transition-state theory on optB88-vdW//r²SCAN+rVV10 predicts that the reaction Ru(EtCp)2 → C14H17Ru* + H* (by C-H scission; Ru(EtCp)2 = bis(ethylcyclopentadienyl)ruthenium) at a full inhibitor layer of butanal (bound by butanal → C4H7O* + ½ H2; 3.8 per nm²), less one molecule per cell, on bare Ru(0001) (1.57 nm² cell, gas at 10 Pa) (remark: not checked against measurements; assumes that the H is carried off; the inhibitors move aside, over an unknown barrier; with estimated vibrations) has a log10 of the net rate per site in s⁻¹, ignoring competing reactions (150 °C) of 4.2, a log10 of the net rate per site in s⁻¹, ignoring competing reactions (250 °C) of 4.1 and a log10 of the net rate per site in s⁻¹, ignoring competing reactions (350 °C) of 3.8. transition-state theory with Eckart tunneling on ωB97M-V//ωB97X-D3(BJ) predicts that the gas-phase abstraction Ru(CH2CHCHCH2)(PhEt) + H → Ru(cyclo[C(CH2CH2)CHCHCHCHCH])(CH2CHCHCH2) + H2 (PhEt: ethylbenzene) (remark: not checked against measurements) has a log10 of the rate constant in cm³ molecule⁻¹ s⁻¹ (100 °C, high-pressure limit) of -16.5, a log10 of the rate constant in cm³ molecule⁻¹ s⁻¹ (200 °C, high-pressure limit) of -15.4, a log10 of the rate constant in cm³ molecule⁻¹ s⁻¹ (300 °C, high-pressure limit) of -14.7 and a log10 of the rate constant in cm³ molecule⁻¹ s⁻¹ (400 °C, high-pressure limit) of -14.1.